Calculations on the aqueous [Sn(C$_5$H$_7$O$_2$)(OH)$_3$(H$_2$O)] complex (distorted octahedral, singlet, ligand bound by 2 carbonyl O; ligand, in any protonation state: acetylacetonate) with B3LYP-D4/C-PCM with no outer waters yield a shortest bond length from Sn to the ligand's carbonyl O of 2.110 Å, a longest bond length from Sn to the ligand's carbonyl O of 2.121 Å, a shortest Sn–O(hydroxide) distance of 2.017 Å, a Sn–OH bond length (max) of 2.025 Å and a Sn–OH2 bond length of 2.314 Å.